Computed values

## V3Ta2Si (space group P6_3/mmc, #194)
r²SCAN results
net magnetic moment μ: 0.00 Bohr magnetons per atom

## (1 2 0) NbTi2Si surface (space group P4_2/n, #86)
GGA-PBEsol results
surface energy per unit area: 2.38 J/m^2

## SrK2F4 (space group Pbam, #55)
r²SCAN results
calculated band-gap energy: 6.76 eV

## Ni14FeTi (space group P4/mmm, #123)
r²SCAN results
net magnetic moment μ: 0.70 Bohr magnetons per atom

## MoSi2-type ZnTi2
derived from the RPA on formation and cohesion (on r2SCAN's orbitals) results
compound E_f per Zn atom (RPA): -0.52 eV

## TiTaSi (space group Fddd), (131) surface
r²SCAN results
vacuum work function: 4.39 eV

## (1 1 0) FeCo2Si surface (space group Fm-3m, #225)
r²SCAN results
vacuum work function: 4.87 eV

## (01-12) zinc hexafluorostannate surface (space group R-3, #148)
r2SCAN+rVV10 results
IP: 10.27 eV

## Ca2SrSb2 (space group P-3m1, #164)
AFQMC on cohesion (with the RPA's size correction) results
atomisation energy per atom calculated with AFQMC: 3.355 eV/atom
relative correlation contribution to the cohesive energy: 38 %

## NaKCl2 (space group R-3m, #166)
HSE results
calculated band-gap energy: 6.56 eV

## rocksalt calcium polonide
r²SCAN results
enthalpy of formation: -1.65 eV/atom

## BiNiO3 (space group P21/c)
r²SCAN results
density ρ: 9.32 g cm⁻³
formation energy with respect to competing phases: 36 meV per atom
cohesive energy of the solid: 4.23 eV/atom
total DOS at the Fermi energy: 0.03 per eV per atom